r2SCAN+rVV10 gives Cd3Se2S [Cmc21] a formation energy per atom of -0.7 eV atom⁻¹.